Within r²SCAN+rVV10, Bi₄Ba₁₀O₃ (I4/mmm) is found to have a volume of 34 Å³/atom.